We ran HSE06 on trigonal LiRuF₆ (lithium ruthenium fluoride) (P312) (ε_biax = +1.2% in the (0001) plane) and found that its lowest optical-branch frequency at the BZ center (negative for an imaginary mode) is 117.5 cm^-1.
We ran HSE06 on tetragonal PdB (palladium boride) (I4/mmm) and found that its lowest optical-branch frequency at the BZ center (negative for an imaginary mode) is 92.82 cm^-1.
We ran r2SCAN on orthorhombic LuInSe₂ (lutetium indium selenide) (Amm2) and found that its lowest optical-branch frequency at the BZ center (negative for an imaginary mode) is 37.72 cm^-1.
We ran r2SCAN on rhombohedral intermetallic V₄W (R3̄m) (under 12 GPa) and found that its lowest optical-branch frequency at the BZ center (negative for an imaginary mode) is 196.1 cm^-1.
We ran rVV10 on trigonal ordered ReS₀.₇₅Se₁.₂₅ (P3m1) and found that its lowest optical-branch frequency at the BZ center (negative for an imaginary mode) is 14.05 cm^-1.
When rhombohedral CsYSe₂ (cesium yttrium selenide) (R3̄m) is calculated with PBEsol, the lowest optical-branch frequency at the BZ center (negative for an imaginary mode) is 57.96 cm^-1, the average high-frequency dielectric constant is 5.831, the isotropic average of the lattice thermal conductivity tensor at room temperature is 2.487 W/(m K), the κL perpendicular to c at room temperature is 2.784 W/(m K), the c-axis phonon thermal conductivity κph at room temperature is 1.893 W/(m K) and the average lattice thermal conductivity of the isotopically pure crystal at room temperature is 2.500 W/(m K).
When tetragonal intermetallic Co₂Ni₃Ag (P4/mmm) (ε_biax = -0.75% in the (001) plane) is calculated with r2SCAN, the lowest optical-branch frequency at the BZ center (negative for an imaginary mode) is 83.62 cm^-1.
When hexagonal scandium monotelluride (ScTe) (P6₃/mmc) (+1.6% biaxial strain parallel to (0001), zero out-of-plane strain) is calculated with PET-OMat-S (machine-learned potential), the lowest optical-branch frequency at the BZ center (negative for an imaginary mode) is 68.57 cm^-1.
We ran MACE-MPA-0 (machine-learned potential) on SnS2 (Pbcn) and found that its lowest optical-branch frequency at the BZ center (negative for an imaginary mode) is 38.93 cm^-1.
We ran r2SCAN on tetragonal LiCa₂PSe (P4/mmm) (ε_biax = -1.5% in the (001) plane) and found that its lowest optical-branch frequency at the BZ center (negative for an imaginary mode) is -79.81 cm^-1, its average high-frequency dielectric constant is 6.042 and its directionally averaged long-wavelength refractive index is 2.458.
When monoclinic Cu₂GeSTeSe (P2₁) (at the lattice parameters of Cu₂SnSTeSe) is calculated with PET-MAD-S 1.6 (machine-learned potential), the lowest optical-branch frequency at the BZ center (negative for an imaginary mode) is 51.97 cm^-1.
When hexagonal ordered GaSe₀.₇₅S₀.₂₅ (P6₃mc) (ε_biax = -1.2% in the (0001) plane) is calculated with rVV10, the lowest optical-branch frequency at the BZ center (negative for an imaginary mode) is 12.33 cm^-1.
We ran r2SCAN on Al7As2Sb5 (R3m) (+2% uniaxial strain along [11-20]) and found that its lowest optical-branch frequency at the BZ center (negative for an imaginary mode) is 33.05 cm^-1.
When trigonal ZrCo₂P₂ (zirconium cobalt phosphide) (P3̄m1) (under 1.5 GPa) is calculated with r2SCAN, the lowest optical-branch frequency at the BZ center (negative for an imaginary mode) is 174.3 cm^-1.
We ran HSE06 on Pb4GeSn3 (P-43m) and found that its lowest optical-branch frequency at the BZ center (negative for an imaginary mode) is 24.33 cm^-1.
When tetragonal Ir₂Ni₂GeSi (P4mm) is calculated with MACE-MPA-0 (machine-learned potential), the lowest optical-branch frequency at the BZ center (negative for an imaginary mode) is 73.51 cm^-1.
We ran PBEsol on ZrTi3Si4 (Cm) (+2% uniaxial strain along [100], other dimensions held) and found that its lowest optical-branch frequency at the BZ center (negative for an imaginary mode) is 158.2 cm^-1.
We ran LDA on tetragonal ordered Sr₀.₂₅Ca₀.₇₅S (P4/mmm) (+1.5% uniaxial deformation along [110]) and found that its lowest optical-branch frequency at the BZ center (negative for an imaginary mode) is 72.29 cm^-1.
When SiGe9 (R3m) is calculated with MACE-MPA-0 (machine-learned potential), the lowest optical-branch frequency at the BZ center (negative for an imaginary mode) is 49.03 cm^-1.
When tetragonal intermetallic Au₃Zn₂ (I4/mmm) is calculated with PBEsol, the lowest optical-branch frequency at the BZ center (negative for an imaginary mode) is 53.89 cm^-1.
We ran PBEsol on cubic intermetallic TaNi₃ (Pm3̄m) and found that its lowest optical-branch frequency at the BZ center (negative for an imaginary mode) is 144.5 cm^-1.
When orthorhombic intermetallic Ti₃WPd₂ (Cmmm) (under 3 GPa) is calculated with r2SCAN, the lowest optical-branch frequency at the BZ center (negative for an imaginary mode) is 101.1 cm^-1.
When CdI2-type hafnium diselenide (under +4.5% shear between [11̄00] and [0001]) is calculated with rVV10, the lowest optical-branch frequency at the BZ center (negative for an imaginary mode) is 81.54 cm^-1.
When tetragonal MgCu₄P₂ (magnesium copper phosphide) (P4₂/mnm) is calculated with r2SCAN, the lowest optical-branch frequency at the BZ center (negative for an imaginary mode) is 77.65 cm^-1.